With HSE06, we obtain for neutral interstitial boron (Bᵢ) in AlB₇P₆As₂ [P3m1] (relative to the pure elements, supercell of 48 atoms) (remark: doubtful: it includes the strain energy of another functional's geometry) an E_f of 0.9 eV.

Calculations on Ba4Sr4Ca5 [I4/m] with PBEsol (remark: without LO-TO splitting) yield a highest optical phonon frequency at Γ of 124 cm^-1.

With r2SCAN, we obtain for a lead substitutional on bismuth (Pb(Bi)) in BiCu₂O₄ [C2/c] (1/4 substitution) (remark: doubtful: two programs disagree under PBEsol) an a of 8.241 angstrom, a unit-cell parameter c of 5.843 angstrom, an average distance from the impurity site to the 8 nearest atoms of 2.610 angstrom and a relative variation of the volume per atom of 1.171 %.

With r2SCAN, we obtain for a zirconium substitutional on titanium (Zr(Ti)) in AlPtCoTi [I-4m2] (1/8 substitution) a substitution energy E_sub of 0.4 eV.